DFT results

1. the gas-phase dissociation RhH(CO)2⁻ → RhH(CO)⁻ + CO: ωB97M-V//ωB97X-D3(BJ) (remark: not checked against measurements) dissociation energy at 0 K 1.33 eV
2. 4H-SiC(000-1) covered by adsorbed hydrogen, neutral N atom on Si's site, simulation cell of area 0.98 nm²: r²SCAN+rVV10 (remark: includes a rearrangement of the surface; its k-points omit Γ, so the gap may be too wide; the dopant has lost some of that site's bonds) highest occupied level of the slab (with N in the second atomic layer, relative to vacuum) -3.17 eV, lowest unoccupied level of the slab (with N in the second atomic layer, relative to vacuum) -1.83 eV, highest occupied level of the slab (with N in the fourth atomic layer, relative to vacuum) -3.17 eV, lowest unoccupied level of the slab (with N in the fourth atomic layer, relative to vacuum) -2.06 eV